formula & symmetry & system & method & remark & conduction band minimum below the vacuum level [eV] \\
\hline
KNaPdS2 & Cmc21 & (010) surface, 22.0 Å film & HISS & - & 2.86 \\
GaHgITe & - & substitutional Zn impurity at the Ga site in a sheet, 1 of 9 replaced & DFT-HSE06 & doubtful & 5.12 \\
Ba3O6Y2 (101) & #139 & film 4.3 angstroms in thickness & DFT-PBEsol & - & 1.43 \\
GeInSbTe4 & #160 & 2D sheet, 2-layer stack & optPBE-vdW & doubtful & 5.36 \\
BaKSb (110) & #216 & film 17.3 angstroms in thickness & DFT-PBEsol & - & 2.22 \\
CsAuF6 & R-3m & (11-20) surface, 16.1 Å film & HSE12 & - & 5.77 \\
Ca3InN3 (0001) & #176 & film 12.5 angstroms in thickness & rMS-RPBEl & - & 2.81 \\
Ba4BrSbTe2 (100) & #139 & film 10.3 angstroms in thickness & HISS & - & 2.19 \\
Pb4SSe2Te (001) & #12 & film 21.3 angstroms in thickness & DFT-r2SCAN & - & 4.31 \\
As2Cs2In2S & - & (110)-oriented film, thickness ≈ 12 Å, indices referred to the ordered cell, K substituted for the outermost Cs & DFT-r2SCAN & - & 2.53 \\
Ge2SiSn (10-10) & #164 & H-passivated thin film, t = 7.1 Å & SOGGA & - & 3.76 \\
CaS5Sr4 (100) & #139 & film 8.4 angstroms in thickness & r2SCAN+rVV10 & - & 1.74 \\
AsCaClZn & #166 & 2D sheet, 2-layer stack & optB86b-vdW & - & 4.14 \\
Sr2Ta2O7 (strontium pyrotantalate) & #12 & (110) surface plane, film 16.7 angstroms in thickness & DFT-HSE06 & - & 1.57 \\
CaHfO8V2 (100) & #119 & film 3.5 angstroms in thickness & DFT-PBEsol & - & 4.47 \\
CF2Y2 & - & (11-20)-oriented film, thickness ≈ 7 Å, indices referred to the ordered cell, Bi substituted for the outermost Y & DFT-PBEsol & - & 2.86 \\
Ba3Cu2O5 & - & (010)-oriented film, thickness ≈ 8 Å, indices referred to the ordered cell, Pb substituted for the outermost Ba & DFT-r2SCAN & doubtful & 3.51 \\
AlP3Si (100) & #62 & film 8.8 angstroms in thickness & WC & doubtful: the cells may differ in a second way, such as a distortion that only some of them made, so their differences needn't come from the stated change & 4.26 \\
Rb4SeTe (11-20) & #166 & film 11.6 angstroms in thickness & N12-SX & - & 1.40 \\
BaCa3Ge2 (110) & #26 & film 8.6 angstroms in thickness & rev-vdW-DF2 & - & 2.51 \\
BaSn2Te3 (110) & #26 & film 4.1 angstroms in thickness & DFT (LDA) & - & 3.44 \\
MgZn3SSe3 & Cm & (010) surface, 8.0 Å film & DFT-r2SCAN & - & 3.35 \\
LiNaTe (010) & #62 & film 4.6 angstroms in thickness & DFT-PBEsol & - & 2.26 \\
BiSb3Se4Te2 & Cm & sheet, 2 layers & HSE06+D3 & doubtful & 4.55 \\
Cl6PdTl2 (110) & #225 & film 13.7 angstroms in thickness & DFT-PBEsol & - & 6.11 \\
FrI3Zn (010) & #36 & film 22.1 angstroms in thickness & DFT-r2SCAN & - & 2.58 \\
antifluorite dimagnesium germanide (110) & - & film 11.2 angstroms in thickness & DFT (LDA) & - & 3.99 \\
Sr2ZnWO6 (strontium zinc tungstate) & #87 & (100) surface plane, film 11.1 angstroms in thickness & DFT-PBEsol & - & 3.25 \\
In3BAs2Sb2 & Cm & (010) surface, 6.3 Å film & DFT-r2SCAN & - & 4.62 \\
S4Se2Sn3 & - & neutral Sn vacancy in a sheet, 36-atom host supercell & DFT-r2SCAN & doubtful & 5.07 \\
Ca2I6Mn & - & substitutional Cu impurity at the Mn site in a sheet, 1 of 4 replaced & DFT-HSE06 & doubtful: the cell's symmetry or starting geometry may have kept it from a lower structure & 5.85 \\
H6PtSr2 (110) & #64 & film 7.7 angstroms in thickness & N12-SX & - & 1.35 \\